Relaxed structures from a DFT study of Pd on Mg's site in MgZnO2 (Pmc21)

They can include metastable forms and reference structures, such as a clean host or a free molecule. Learned potentials proposed many of the starting structures, and made any amorphous part.

A periodic cell (Mg15O32PdZn16, net moment 2 μB), relaxed in DD-RSH-CAM:
64
Lattice="-6.5291 5.614 5.1527 -6.5291 5.614 -5.1527 -6.5291 -5.614 5.1527" pbc="T T T"
Mg -9.786 4.67 -2.577
Mg -6.526 4.657 -2.558
O -8.161 3.755 -1.987
O -4.891 3.756 -1.987
O -9.811 6.525 -1.951
Mg -9.722 0.929 -0.023
Mg -6.526 0.936 -0.013
Mg -3.331 0.929 -0.023
Zn -8.154 3.74 0.007
Zn -4.898 3.74 0.007
Zn -11.385 3.779 -0.009
Mg -13.055 6.557 0
Mg -9.79 6.567 0.007
Zn -11.404 9.345 -0.012
Pd -13.055 1.022 0.083
O -11.2 1.936 0.634
O -8.121 1.855 0.583
O -4.931 1.855 0.583
O -13.055 4.675 0.597
O -9.766 4.717 0.611
O -6.526 4.704 0.596
O -11.423 7.461 0.584
O -13.055 10.205 0.635
Mg -6.526 -0.953 2.583
Mg -9.795 -0.944 2.576
Zn -14.734 1.884 2.605
Zn -11.377 1.884 2.605
Zn -8.149 1.861 2.571
Zn -4.902 1.861 2.571
Mg -13.055 4.658 2.571
Mg -9.787 4.667 2.57
Mg -6.526 4.664 2.572
Zn -14.679 7.487 2.569
Zn -11.431 7.487 2.569
O -13.055 0.937 3.138
O -8.165 -1.857 3.156
O -4.887 -1.857 3.156
O -9.77 0.911 3.201
O -6.526 0.909 3.19
O -14.691 3.772 3.169
O -11.419 3.771 3.169
O -8.158 3.753 3.152
O -4.894 3.753 3.152
O -16.31 6.533 3.166
O -13.055 6.525 3.171
O -9.799 6.533 3.166
Zn -8.197 -1.835 5.143
Mg -13.055 0.952 5.136
Zn -8.177 3.731 5.14
Mg -9.791 0.953 5.159
Zn -14.68 3.748 5.155
Zn -11.43 3.748 5.155
O -8.158 1.847 5.737
O -14.686 1.862 5.718
O -11.425 1.862 5.718
O -8.382 -3.677 5.787
O -9.815 -0.897 5.763
O -16.313 4.689 5.759
O -13.055 4.694 5.767
O -9.797 4.689 5.759
Mg -9.795 -0.947 7.722
Zn -14.706 1.876 7.713
Zn -11.404 1.876 7.713
O -13.055 0.935 8.255

A periodic cell (Mg15O32PdZn16, charge -2), relaxed in DD-RSH-CAM with forces of up to 0.10 eV/Å left:
64
Lattice="-6.5291 5.614 5.1527 -6.5291 5.614 -5.1527 -6.5291 -5.614 5.1527" pbc="T T T"
Mg -9.761 4.684 -2.592
Mg -6.509 4.71 -2.506
O -8.16 3.751 -1.976
O -4.846 3.757 -1.974
O -9.778 6.536 -1.97
Mg -6.507 0.948 -0.029
Mg -3.238 0.931 -0.001
Mg -9.783 0.968 0.006
Zn -8.161 3.719 0.007
Zn -4.847 3.73 0.004
Zn -11.401 3.757 0.019
Mg -13.034 6.623 -0.018
Mg -9.753 6.56 -0.019
Zn -11.318 9.323 -0.037
O -8.113 1.829 0.571
O -4.896 1.834 0.566
O -6.508 4.582 0.586
O -9.74 4.734 0.611
O -13.03 4.769 0.59
O -11.369 7.431 0.568
O -11.185 2.011 0.694
O -12.935 9.909 0.733
Zn -4.852 1.864 2.541
Mg -13.041 4.69 2.546
Zn -14.675 7.506 2.545
Zn -11.405 7.509 2.549
Mg -9.779 -0.927 2.559
Mg -6.497 -0.929 2.572
Zn -14.612 1.844 2.602
Zn -11.458 1.862 2.583
Zn -8.159 1.866 2.553
Mg -16.291 4.687 2.553
Mg -9.773 4.673 2.567
Mg -6.515 4.653 2.571
O -8.139 -1.814 3.134
O -8.154 3.739 3.147
O -11.424 3.804 3.147
O -4.852 3.75 3.127
O -4.87 -1.818 3.17
O -9.762 0.917 3.181
O -6.502 0.944 3.167
O -14.659 3.795 3.156
O -16.288 6.546 3.187
O -9.798 6.541 3.174
O -13.041 6.554 3.158
O -13.006 0.94 3.41
Zn -8.143 -1.742 5.118
Mg -9.782 0.992 5.125
Zn -14.664 3.763 5.133
Zn -11.449 3.75 5.119
Zn -8.166 3.805 5.161
Mg -13.032 0.945 5.454
Pd -7.16 -5.052 5.603
O -14.739 1.921 5.718
O -11.342 1.92 5.721
O -8.156 1.862 5.719
O -8.439 -3.462 5.816
O -9.806 -0.839 5.755
O -16.28 4.713 5.751
O -13.054 4.719 5.761
O -9.871 4.673 5.765
O -13.026 0.936 7.705
Zn -11.383 1.905 7.739
Zn -14.684 1.883 7.754

A periodic cell (Mg15O32PdZn16, charge +3, net moment 3 μB), relaxed in DD-RSH-CAM with forces of up to 0.13 eV/Å left:
64
Lattice="-6.5291 5.614 5.1527 -6.5291 5.614 -5.1527 -6.5291 -5.614 5.1527" pbc="T T T"
Mg -6.526 4.587 -2.651
Mg -9.792 4.699 -2.57
O -8.144 3.79 -1.977
O -4.908 3.79 -1.977
O -9.778 6.548 -1.951
Zn -11.416 3.857 -0.054
Zn -11.313 9.313 -0.079
Mg -9.707 0.9 -0.038
Mg -3.345 0.9 -0.038
Zn -8.152 3.75 0.038
Zn -4.901 3.75 0.038
Mg -9.775 6.553 0.015
Mg -6.526 0.936 0.17
Pd -13.054 0.94 0.298
O -11.341 1.901 0.485
O -13.055 10.191 0.503
O -8.16 1.864 0.586
O -4.893 1.864 0.586
O -13.055 4.703 0.611
O -9.79 4.695 0.602
O -11.423 7.47 0.584
O -6.526 4.71 0.675
O -13.055 0.939 2.301
Zn -14.801 1.922 2.538
Zn -11.309 1.922 2.539
Zn -14.858 7.63 2.49
Zn -11.251 7.63 2.49
Mg -6.526 -0.957 2.574
Mg -9.789 -0.915 2.583
Zn -8.156 1.866 2.58
Zn -4.896 1.866 2.58
Mg -13.055 4.54 2.553
Mg -9.807 4.66 2.554
Mg -6.526 4.631 2.676
O -8.168 -1.845 3.15
O -4.885 -1.845 3.15
O -8.188 3.754 3.137
O -4.864 3.754 3.137
O -9.803 0.934 3.201
O -6.526 0.915 3.159
O -14.69 3.733 3.185
O -11.42 3.732 3.185
O -16.273 6.525 3.17
O -9.837 6.525 3.17
O -13.057 6.45 3.263
Zn -8.166 -1.757 5.098
Mg -6.526 0.958 5.128
Zn -8.269 3.699 5.074
Mg -9.807 0.939 5.168
Zn -14.679 3.735 5.194
Zn -11.431 3.735 5.194
Mg -13.055 0.953 5.476
O -8.24 -3.713 5.638
O -8.158 1.856 5.736
O -9.791 -0.919 5.755
O -14.687 1.847 5.816
O -11.424 1.847 5.816
O -16.319 4.691 5.77
O -13.055 4.671 5.771
O -9.792 4.691 5.77
Mg -9.774 -0.954 7.707
Zn -14.708 1.885 7.832
Zn -11.402 1.885 7.832
O -13.055 0.922 8.595

A periodic cell (Mg15O32PdZn16, charge +3, net moment 3 μB), relaxed in HSE06 with forces of up to 0.17 eV/Å left:
64
Lattice="-6.5291 5.614 5.1527 -6.5291 5.614 -5.1527 -6.5291 -5.614 5.1527" pbc="T T T"
Mg -6.527 4.56 -2.649
Mg -9.783 4.672 -2.567
O -8.143 3.757 -1.971
O -4.91 3.756 -1.971
O -9.778 6.54 -1.955
Zn -11.43 3.863 -0.055
Zn -11.307 9.296 -0.069
Mg -9.716 0.914 -0.028
Mg -3.336 0.913 -0.028
Zn -8.151 3.749 0.032
Zn -4.902 3.749 0.032
Mg -9.781 6.566 0.022
Mg -6.526 0.966 0.063
Pd -13.055 0.935 0.309
O -11.342 1.925 0.498
O -13.055 10.182 0.489
O -8.157 1.871 0.591
O -4.895 1.871 0.591
O -13.055 4.706 0.62
O -9.791 4.692 0.591
O -11.421 7.478 0.612
O -6.526 4.719 0.659
O -13.055 0.927 2.35
Mg -9.799 -0.942 2.586
Mg -6.526 -0.938 2.552
Zn -14.802 1.931 2.557
Zn -11.308 1.931 2.557
Zn -8.148 1.855 2.574
Zn -4.905 1.855 2.574
Mg -13.055 4.617 2.583
Mg -9.807 4.644 2.551
Zn -14.722 7.534 2.562
Zn -11.387 7.534 2.562
Mg -6.526 4.628 2.669
O -8.157 -1.851 3.145
O -4.896 -1.851 3.146
O -8.187 3.743 3.144
O -4.865 3.743 3.143
O -9.803 0.925 3.198
O -6.526 0.921 3.182
O -14.683 3.738 3.189
O -11.426 3.738 3.19
O -16.278 6.523 3.16
O -13.055 6.541 3.192
O -9.831 6.524 3.16
Zn -8.152 -1.751 5.098
Mg -6.526 0.968 5.148
Zn -8.275 3.682 5.084
Mg -9.8 0.952 5.175
Zn -14.68 3.745 5.187
Zn -11.431 3.745 5.187
Mg -13.055 0.963 5.391
O -8.239 -3.689 5.651
O -9.79 -0.922 5.744
O -13.055 4.698 5.737
O -14.68 1.858 5.809
O -11.43 1.858 5.809
O -8.161 1.864 5.764
O -16.322 4.692 5.767
O -9.789 4.692 5.767
Mg -9.774 -0.971 7.703
Zn -14.708 1.893 7.815
Zn -11.402 1.893 7.815
O -13.055 0.927 8.593

A periodic cell (Mg15O32PdZn16, charge +2, net moment 2 μB), relaxed in HSE06:
64
Lattice="-6.5291 5.614 5.1527 -6.5291 5.614 -5.1527 -6.5291 -5.614 5.1527" pbc="T T T"
Mg -6.526 4.543 -2.656
Mg -9.777 4.669 -2.567
O -8.148 3.763 -1.975
O -4.904 3.762 -1.974
O -9.773 6.538 -1.952
Zn -11.428 3.87 -0.053
Zn -11.298 9.285 -0.059
Mg -9.716 0.918 -0.048
Mg -3.336 0.918 -0.047
Mg -6.526 0.968 -0.003
Zn -8.148 3.743 0.019
Zn -4.904 3.743 0.019
Mg -13.055 6.585 0.012
Mg -9.778 6.567 0.029
Pd -13.054 0.933 0.298
O -11.339 1.93 0.501
O -13.055 10.174 0.476
O -8.155 1.867 0.594
O -4.897 1.867 0.594
O -13.055 4.703 0.622
O -9.786 4.69 0.595
O -11.415 7.471 0.602
O -6.526 4.71 0.679
O -13.055 0.917 2.346
Mg -9.804 -0.945 2.586
Mg -6.526 -0.929 2.551
Zn -8.148 1.849 2.572
Zn -4.904 1.849 2.572
Zn -14.796 1.933 2.558
Zn -11.314 1.932 2.558
Mg -13.055 4.671 2.599
Mg -9.802 4.659 2.557
Zn -14.678 7.485 2.586
Zn -11.432 7.485 2.586
Mg -6.526 4.623 2.689
O -8.154 -1.837 3.146
O -4.899 -1.837 3.146
O -8.189 3.735 3.148
O -4.863 3.735 3.148
O -9.808 0.925 3.201
O -6.526 0.923 3.194
O -14.683 3.743 3.183
O -11.428 3.743 3.182
O -16.31 6.522 3.158
O -13.055 6.542 3.181
O -9.8 6.522 3.159
Zn -8.153 -1.744 5.1
Zn -8.284 3.671 5.093
Mg -9.803 0.952 5.182
Zn -14.674 3.754 5.178
Zn -11.436 3.754 5.178
Mg -13.055 0.957 5.448
O -8.241 -3.685 5.653
O -9.795 -0.924 5.747
O -13.055 4.707 5.74
O -14.68 1.869 5.798
O -11.43 1.869 5.798
O -8.167 1.857 5.755
O -16.319 4.699 5.766
O -9.792 4.7 5.766
Mg -9.78 -0.955 7.71
Zn -14.725 1.897 7.82
Zn -11.386 1.896 7.82
O -13.056 0.925 8.573

A periodic cell (Mg15O32PdZn16, charge -1, net moment 1 μB), relaxed in HSE06 with forces of up to 0.15 eV/Å left:
64
Lattice="-6.5291 5.614 5.1527 -6.5291 5.614 -5.1527 -6.5291 -5.614 5.1527" pbc="T T T"
Mg -9.762 4.668 -2.591
Mg -6.499 4.688 -2.492
O -8.155 3.75 -1.987
O -4.85 3.749 -1.97
O -9.774 6.526 -1.983
Mg -9.843 0.96 0.005
Mg -6.539 0.966 -0.019
Mg -3.256 0.992 -0.004
Zn -11.431 3.738 0.008
Zn -8.171 3.715 -0.006
Zn -4.855 3.728 0.006
Mg -9.763 6.542 -0.022
Mg -13.035 6.601 -0.014
Zn -11.331 9.302 -0.026
Pd -13.25 0.804 0.266
O -8.177 1.832 0.578
O -4.913 1.841 0.581
O -6.52 4.596 0.563
O -13.036 4.742 0.59
O -9.773 4.691 0.607
O -11.378 7.42 0.582
O -11.383 1.92 0.666
O -12.964 9.983 0.717
Mg -9.784 -0.937 2.563
Mg -6.503 -0.942 2.577
Zn -14.631 1.883 2.645
Zn -11.475 1.87 2.634
Zn -8.161 1.866 2.559
Zn -4.863 1.859 2.558
Mg -6.503 4.626 2.55
Mg -16.299 4.68 2.563
Mg -13.037 4.684 2.557
Mg -9.763 4.671 2.576
Zn -14.682 7.493 2.562
Zn -11.407 7.5 2.556
O -4.856 3.74 3.145
O -8.146 -1.821 3.152
O -4.868 -1.831 3.169
O -9.787 0.928 3.161
O -6.514 0.936 3.168
O -8.141 3.744 3.167
O -14.661 3.805 3.173
O -11.409 3.795 3.157
O -16.309 6.548 3.188
O -9.782 6.544 3.181
O -13.043 6.554 3.164
O -13.047 0.928 3.373
Zn -8.157 -1.762 5.133
Mg -9.789 0.988 5.12
Zn -14.66 3.777 5.147
Zn -11.396 3.794 5.135
Zn -8.131 3.728 5.154
Mg -13.042 0.96 5.432
O -8.155 1.838 5.734
O -14.745 1.921 5.71
O -11.348 1.945 5.708
O -9.744 4.729 5.743
O -8.366 -3.518 5.846
O -9.816 -0.848 5.754
O -16.299 4.71 5.751
O -13.029 4.725 5.762
Zn -14.695 1.904 7.729
Zn -11.39 1.903 7.726
O -13.04 0.924 7.758

A periodic cell (Mg15O32PdZn16, charge +2, net moment 2 μB), relaxed in DD-RSH-CAM with forces of up to 0.10 eV/Å left:
64
Lattice="-6.5291 5.614 5.1527 -6.5291 5.614 -5.1527 -6.5291 -5.614 5.1527" pbc="T T T"
Mg -6.526 4.559 -2.661
Mg -9.774 4.678 -2.572
O -8.143 3.773 -1.981
O -4.909 3.773 -1.981
O -9.767 6.541 -1.953
Zn -11.425 3.873 -0.052
Zn -11.299 9.284 -0.059
Mg -9.708 0.906 -0.047
Mg -3.345 0.906 -0.048
Mg -6.526 0.96 -0.004
Zn -8.15 3.74 0.021
Zn -4.903 3.74 0.02
Mg -13.055 6.581 0.009
Mg -9.777 6.562 0.026
Pd -13.057 0.938 0.281
O -11.342 1.911 0.489
O -13.055 10.185 0.489
O -8.155 1.86 0.59
O -4.897 1.86 0.59
O -13.055 4.705 0.62
O -9.783 4.695 0.601
O -11.412 7.463 0.595
O -6.526 4.708 0.691
O -13.054 0.922 2.297
Zn -14.788 1.932 2.541
Zn -11.321 1.932 2.541
Mg -9.807 -0.936 2.58
Mg -6.526 -0.923 2.553
Zn -8.15 1.848 2.573
Zn -4.902 1.848 2.573
Mg -13.055 4.675 2.593
Mg -9.803 4.665 2.559
Zn -14.673 7.489 2.582
Zn -11.438 7.489 2.582
Mg -6.526 4.613 2.693
O -8.159 -1.825 3.147
O -4.893 -1.825 3.147
O -8.191 3.738 3.148
O -4.861 3.738 3.148
O -9.814 0.927 3.2
O -6.526 0.923 3.195
O -14.681 3.744 3.176
O -11.429 3.745 3.176
O -16.299 6.522 3.167
O -13.055 6.538 3.185
O -9.811 6.522 3.167
Zn -8.157 -1.741 5.1
Zn -8.283 3.67 5.094
Mg -9.804 0.948 5.179
Zn -14.671 3.75 5.178
Zn -11.439 3.75 5.178
Mg -13.055 0.953 5.511
O -8.241 -3.702 5.642
O -8.169 1.849 5.748
O -13.055 4.705 5.747
O -9.798 -0.919 5.753
O -14.68 1.861 5.812
O -11.431 1.861 5.812
O -16.313 4.696 5.765
O -9.798 4.695 5.765
Mg -9.779 -0.949 7.712
Zn -14.741 1.905 7.835
Zn -11.368 1.906 7.835
O -13.054 0.921 8.58

A periodic cell (Mg15O32PdZn16, charge -1, net moment 1 μB), relaxed in DD-RSH-CAM:
64
Lattice="-6.5291 5.614 5.1527 -6.5291 5.614 -5.1527 -6.5291 -5.614 5.1527" pbc="T T T"
Mg -9.768 4.678 -2.588
Mg -6.502 4.675 -2.49
O -4.846 3.749 -1.974
O -8.165 3.751 -1.988
O -9.785 6.526 -1.969
Mg -9.819 0.957 0.007
Mg -6.533 0.955 -0.014
Mg -3.271 0.986 0.002
Zn -11.415 3.745 0.012
Zn -8.17 3.716 -0.007
Zn -4.857 3.728 0.004
Mg -9.769 6.542 -0.018
Mg -13.036 6.584 -0.005
Zn -11.352 9.307 -0.017
Pd -13.209 0.839 0.254
O -8.16 1.832 0.578
O -4.919 1.84 0.581
O -6.519 4.6 0.555
O -13.038 4.728 0.597
O -9.763 4.702 0.616
O -11.382 7.417 0.581
O -11.321 1.939 0.675
O -12.981 9.98 0.731
Mg -6.505 4.636 2.529
Mg -9.781 -0.931 2.566
Mg -6.503 -0.934 2.58
Zn -11.454 1.875 2.634
Zn -8.157 1.865 2.562
Zn -4.87 1.861 2.563
Mg -16.305 4.688 2.566
Mg -13.037 4.69 2.561
Mg -9.766 4.681 2.579
Zn -14.683 7.49 2.564
Zn -11.408 7.496 2.559
Zn -14.655 1.892 2.651
O -8.144 -1.822 3.148
O -4.864 3.748 3.143
O -4.871 -1.832 3.163
O -9.776 0.924 3.175
O -6.515 0.934 3.182
O -14.664 3.814 3.171
O -11.409 3.802 3.161
O -8.14 3.752 3.159
O -16.312 6.549 3.191
O -9.777 6.549 3.189
O -13.044 6.553 3.173
O -13.051 0.928 3.333
Zn -8.165 -1.778 5.14
Mg -9.788 0.974 5.126
Zn -14.667 3.781 5.147
Zn -11.395 3.792 5.139
Zn -8.131 3.714 5.155
Mg -13.041 0.954 5.405
O -8.157 1.825 5.732
O -14.742 1.916 5.69
O -11.348 1.936 5.693
O -9.741 4.726 5.749
O -9.817 -0.853 5.762
O -16.305 4.708 5.757
O -13.033 4.718 5.768
O -8.394 -3.53 5.854
O -13.045 0.926 7.74
Zn -14.697 1.904 7.704
Zn -11.392 1.899 7.709

A periodic cell (Mg15O32PdZn16, charge +2, atomic moments summing to 1.9 μB), relaxed in r2SCAN with forces of up to 0.16 eV/Å left:
64
Lattice="-6.5291 5.614 5.1527 -6.5291 5.614 -5.1527 -6.5291 -5.614 5.1527" pbc="T T T"
Mg -6.526 4.532 -2.656
Mg -9.779 4.667 -2.568
O -8.153 3.757 -1.976
O -4.899 3.756 -1.976
O -9.776 6.535 -1.95
Zn -11.309 9.282 -0.055
Mg -9.724 0.924 -0.047
Mg -3.328 0.925 -0.047
Mg -6.526 0.971 -0.005
Zn -8.148 3.742 0.015
Zn -4.904 3.743 0.014
Zn -11.425 3.864 -0.05
Mg -13.056 6.584 0.011
Mg -9.777 6.569 0.027
Pd -13.055 0.934 0.299
O -11.32 1.956 0.511
O -13.055 10.144 0.48
O -8.156 1.866 0.593
O -4.897 1.867 0.593
O -13.054 4.702 0.621
O -9.785 4.693 0.595
O -11.415 7.465 0.603
O -6.526 4.712 0.669
O -13.056 0.906 2.388
Mg -9.802 -0.947 2.585
Mg -6.526 -0.93 2.551
Zn -14.792 1.932 2.564
Zn -11.32 1.932 2.562
Zn -8.151 1.853 2.572
Zn -4.903 1.853 2.573
Mg -13.055 4.667 2.599
Mg -9.801 4.656 2.557
Zn -14.682 7.48 2.587
Zn -11.429 7.479 2.586
Mg -6.526 4.625 2.677
O -8.151 -1.837 3.146
O -4.9 -1.838 3.146
O -8.188 3.739 3.148
O -4.864 3.739 3.148
O -9.806 0.922 3.203
O -6.527 0.923 3.195
O -14.682 3.748 3.186
O -11.427 3.747 3.185
O -16.314 6.518 3.157
O -13.055 6.539 3.181
O -9.796 6.518 3.158
Zn -8.153 -1.751 5.103
Zn -8.272 3.67 5.096
Mg -9.804 0.955 5.18
Zn -14.679 3.759 5.18
Zn -11.432 3.759 5.179
Mg -13.056 0.964 5.419
O -8.261 -3.659 5.665
O -9.795 -0.921 5.747
O -13.055 4.712 5.741
O -14.684 1.873 5.795
O -11.427 1.873 5.794
O -8.167 1.853 5.755
O -16.328 4.703 5.767
O -9.783 4.704 5.766
Mg -9.779 -0.959 7.709
Zn -14.719 1.894 7.819
Zn -11.393 1.893 7.819
O -13.056 0.92 8.547
